Calculated properties

With PET-OMat-S (machine-learned potential), we obtain for MoIr7 (P-6m2) an elastic stiffness constant C<sub>44</sub> of 115.8 GPa, a Hill-averaged Poisson ratio of 0.297, a polycrystalline longitudinal elastic wave velocity v<sub>l</sub> of 5.100 km s⁻¹, a transverse acoustic velocity v<sub>T</sub> in polycrystalline form of 2.741 km s⁻¹ and a θ<sub>D</sub> from elastic constants of 372.8 K.